compound  symmetry  case  method  DOS within ~0.4 eV of E$_{F}$ [states/eV per atom]
IrGe2  Fm-3m  neutral Ir vacancy, 24-atom cell  HSEsol  0.376
Ti$_{4}$AgIn$_{3}$  I4/mmm  neutral In-on-Ti antisite (In$_{\mathrm{Ti}}$), 32-site supercell  PBEsol  0.974